- Sc6YInAl4N12 [Cm]: DFT (PBEsol) calculated bandgap energy 2.30 eV
- monoclinic barium tin germanide (Ba$_4$Sn$_3$Ge$_9$) [No. 8], +1.6% uniaxial strain along [001]: HSE03 calculated bandgap energy 0.00 eV